## orthorhombic HfZr2Ni4Ge2Si2 in Immm, orthorhombic
GAM results
V/N: 14 Å3/atom

## tetragonal MgMn2Rh3 in P4/mmm, tetragonal
BEEF-vdW results
calculated E_g: 0.0 eV

## Mo2GaC MAX phase, (10-10) facet, 13.1 Å thin film
HISS results
calculated E_g: 0.0 eV
measured: bulk Mo2GaC (MAX phase, P63/mmc): band gap = 0 eV (a metal, no gap)

## Pt2ZnGa2, (100) slab, ~14 Å thick, indexed on the ordered crystal's axes, outermost Ga replaced by Al
HSE results
calculated E_g: 0.0 eV